Q: What does DFT (PBEsol) give for Au6NiPd [I4/mmm, #139] (ε_biax = +1% in the (001) plane)?
A: The calculated band gap is 0.0 eV.

Q: What does vdW-DF-cx give for MgZn2Cl6 [C2/m] (-2.25% biaxial strain in the (001) plane, other dimensions held) (remark: doubtful)?
A: The CBM effective mass is 0.45 m_0.

Q: What does PET-OMat-S (machine-learned potential) give for WUB4 [Cmmm, #65] (ε_biax = +3% in the (001) plane)?
A: The volume per atom is 11 Å³ per atom.

Task: estimate the PBEsol+DMFT result for W3Cu [Immm, #71].
Answer: largest paramagnetic-state d-shell local moment at long times 0.002 μ_B, largest unscreened (instantaneous) d-shell local moment 0.499 μ_B and m*/m_band 1.003

Task: estimate the PBEsol+DMFT result for Fe9Al2Ge [P-3m1].
Answer: largest paramagnetic-state d-shell local moment at long times 1.699 μ_B, largest unscreened (instantaneous) d-shell local moment 2.278 μ_B and m*/m_band 4.369

Q: What does DFT (PBEsol) give for CdBr3 [C2, #5]?
A: The density is 4.134 g/cm3, the average nearest-neighbor distance is 2.580 Å, the unit-cell edge length a is 12.11 Å, the unit-cell parameter b is 6.276 Å, the cell parameter along the c axis is 8.898 Å and the lattice angle β of the conventional cell is 123.2 degrees.

Task: estimate the DFT (PBEsol) result for Co4AgTi5 [P4/mmm].
Answer: E_form -0.3 eV atom⁻¹

Q: What does HISS+SOC give for C13H9BrN2O2S [P21/c]?
A: The calculated E_g^dir is 2.901 eV.

Q: What does DFT (r2SCAN) give for Ti5TaRu6 [Cmmm] (on the lattice of Ti5TaCo6)?
A: The average nearest-neighbor distance is 2.586 Å and the avg. 1NN shell distance (Ru site) is 2.681 Å.

Q: What does vdW-DF give for MoLuO4 [C2/c, #15]?
A: The electronic density of states near the Fermi level (within about 0.4 eV) is 0.272 states/eV per atom, the spin polarisation in the vicinity of the Fermi level is 81.52 % and the highest spin moment of any atom is 0.763 μ_B.

Task: estimate the r2SCAN+rVV10 result for Ta2NaRbO6 [Amm2, #38].
Answer: CBM effective mass 0.42 m_0

Q: What does HSEsol give for ScHSSe [Cmc2_1, #36] (ε_biax = +3% in the (010) plane)?
A: The calculated E_g^dir is 2.407 eV and the median photon energy of the optical transitions is 5.937 eV.

Task: estimate the r2SCAN+rVV10 result for MoV4Hf [Cmmm, #65].
Answer: electronic density of states near the Fermi level (within about 0.2 eV) 1.142 states/eV per atom

Task: estimate the hybrid DFT (HSE06) result for HfSrTeO6 [P312, #149].
Answer: calculated E_g^dir 4.840 eV and hole eff. mass (directional harmonic avg.) 5.099 m_0

Task: estimate the DFT (r2SCAN) result for PdAu4 [Immm].
Answer: density 17.50 g/cm3, average nearest-neighbor distance 2.839 Å, unit-cell edge length a 2.932 Å, unit-cell parameter b 4.016 Å, cell parameter along the c axis 14.41 Å and average nearest-neighbor distance at the 12-coordinate Au site 2.889 Å

Q: What does PET-OMat-S (machine-learned potential) give for HgZn2CdSe3Te [Cc, #9]?
A: The volume per atom is 28 Å³ per atom.

Task: estimate the hybrid DFT (HSE06) result for Ta4Hf3N7 [C2/m, #12].
Answer: E_form -1.3 eV atom⁻¹

Task: estimate the DFT (r2SCAN) result for Ag8V [I4/mmm, #139] (antiferromagnetic order between adjacent (101) planes).
Answer: magnetic moment 0.0 Bohr magnetons per atom

Task: estimate the DFT (r2SCAN) result for Cd2Pb3Se5 [R-3m, #166] (+2% uniaxial deformation along [11-20], cell otherwise fixed).
Answer: hole eff. mass (directional harmonic avg.) 0.295 m_0, strain-induced change in total energy 2.555 meV/atom and uniaxial stress (tension positive) 1.658 GPa

Q: What does DFT (PBE) give for Ni2Er5Sb [I4/mcm, #140]?
A: The unit-cell edge length a is 7.552 Å and the cell parameter along the c axis is 13.25 Å.

Task: estimate the DFT (r2SCAN) result for SnSi5N8 [Pm].
Answer: volume per atom 11 Å³ per atom

Task: estimate the DFT (PBEsol) result for Ni6Fe6CoMn3 [I4mm, #107] (-1.5% strain applied along the [001] axis).
Answer: magnetic moment 1.6 Bohr magnetons per atom

Q: What does hybrid DFT (HSE06) give for Sn3TaS2Se6 [P2/m, #10]?
A: The calculated band gap is 0.0 eV.

Q: What does DFT (PBEsol) give for PbNa2Br4 [C2/m, #12]?
A: The calculated E_g^dir is 2.923 eV.

Task: estimate the revTPSS result for CuRu [Pm-3m, #221].
Answer: calculated band gap 0.0 eV

Q: What does DFT (PBEsol) give for W2Ru5Co [Amm2]?
A: The wavenumber of the lowest-lying optical phonon at the Brillouin zone centre (negative if imaginary) is 99.17 cm⁻¹.

Task: estimate the r2SCAN+rVV10 result for Ge2CdO2I2 [C2/m, #12].
Answer: volume per atom 23 Å³ per atom

Task: estimate the DFT (r2SCAN) result for SnY2C [P6_3/mmc, #194] (-1.2% strain applied along the [11-20] axis).
Answer: unit-cell edge length a 3.636 Å, cell parameter along the c axis 15.74 Å, density 5.732 g/cm3, average nearest-neighbor distance 2.691 Å, shortest Sn–neighbor distance in the first coordination shell 3.330 Å and maximum distance from Sn to its first-shell neighbors 3.636 Å

Task: estimate the SG4 result for W4Cr9 [R-3m].
Answer: electronic density of states near the Fermi level (within about 0.4 eV) 1.126 states/eV per atom

Q: What does hybrid DFT (HSE06) give for RhBaO6I [P312, #149] (pressure: 15 GPa) (remark: doubtful: two programs disagree under PBEsol)?
A: The unit-cell edge length a is 5.095 Å and the average nearest-neighbor distance is 1.944 Å.

Q: What does SevenNet-l3i5 (machine-learned potential) give for FeNi4Zn3 [P4/mmm] (+2% biaxial strain in the (001) plane)?
A: The volume per atom is 12 Å³ per atom.

Q: What does vdW-DF3-opt1 give for BeLiNaGeSe4 [I-4, #82] (-1% strain applied along the [001] axis)?
A: The calculated E_g^dir is 2.332 eV.